First-principles data

According to HSE06, an oxygen vacancy defect complexed with magnesium substituting for hafnium in m-hafnium oxide (oxygen site having 3 hafnium neighbours, mean distance 2.08 Å, excess of spin-up over spin-down worth 1 μB at charge -1 and 0 μB at charge -2, charge -2 relaxed to a metastable form) (remark: the host also self-traps holes; such values missed their lab check) has an emission width at 0 K (hole capture at charge -2) of 0.51 eV.

According to r2SCAN ΔSCF on r2SCAN+rVV10 geometries, an O atom (in a molecule with no bond to the surface; bonded to P; accepting 2 H bonds from O) of intact adsorbed PO(OMe)3 on (101) surface of α-cristobalite SiO2 with a single-silanol density of 4.9 nm⁻² (surface concentration Γ = 0.61 nm⁻²) (remark: its lab check passed, but had no case like this) has a core-level O 1s binding energy (from the vacuum level of the adsorbate-free surface, calibrated to one measured line) of 537.53 eV, a core-level O 1s binding-energy shift (relative to the substrate's own line) of -0.44 eV, an initial-state part of the O 1s shift (relative to the substrate's own line) of -0.37 eV and a final-state (screening) part of the O 1s shift (relative to the substrate's own line) of -0.07 eV.